DFT results

When a Pb-for-In substitution (site 1 of 2) in AlInP2 [Aem2] (1/8 substitution) is calculated with DFT-r2SCAN, the substitution energy E_sub is 1.70 eV.

We ran HISS on CoNb8(100) [I4/mmm] (film thickness 19.2 Å) and found that its electronic DOS in a window of about ±0.2 eV centered on the Fermi energy is 0.735 states/eV per atom.

We ran DFT-HSE06 on Re substituting for Cr in Cr2GaC MAX phase [P63/mmc] (1 in 16) (remark: doubtful: it includes the strain energy of another functional's geometry) and found that its substitution energy E_sub is -8.75 eV.

When In3Ir2Sc3(10-10) [P-62m] (film thickness 19.2 Å) is calculated with DFT-PBEsol, the surface energy is 1.69 J/m².

We ran HISS on RhSrF6(11-20) [R-3m] (film thickness 7.2 Å) and found that its net magnetic moment μ is 0.12 μB per atom.

When a N-for-O substitution (site 4 of 6) in Zn2CdO3 [Pm] (8.33% N doping) is calculated with r²SCAN+D4, the net μ_spin per cell is 1 μB and the maximum site-projected spin moment is 0.585 μB.

We ran PET-OMat-S (machine-learned potential) on Ni2Ti2Zr3Hf [I4mm] and found that its arithmetic mean of the Voigt and Reuss shear moduli is 37.69 GPa, its Young's modulus (Voigt–Reuss–Hill average) is 101.8 GPa, its maximum zone-centre vibrational frequency of the computational cell is 238.5 cm^-1, its excess enthalpy over a mechanical mixture of P4/mmm Hf2TiNi and P4/mmm Zr2TiNi is -0.799 meV/atom, its Poisson's ratio (Voigt–Reuss–Hill average) is 0.351 and its longitudinal acoustic velocity (polycrystalline average) is 4.634 km/s.

We ran DFT-PBEsol on a neutral vacant P site in Fr2GeP2 [Ibam] (simulation box of 30 atoms) and found that its net μ_spin per cell is 1 μB and its maximum site-projected spin moment is 0.124 μB.

We ran DFT-r2SCAN on the (001) surface of MgGaAs [C2] (15.0 Å film) and found that its WF is 3.27 eV.

We ran DFT-r2SCAN on FeRu2Nb(110) [P4/mmm] (film thickness 11.0 Å) and found that its net magnetic moment μ is 1.08 μB per atom.

When MoNbS2Se2 [C2/m] is calculated with DFT (LDA) (remark: doubtful: it includes the strain energy of another functional's geometry), the ΔH_f is -0.95 eV per atom.

We ran mBEEF on Na4H8InBO8Cl2 [P-4m2] and found that its mean atomic volume is 11.6 Å³ per atom.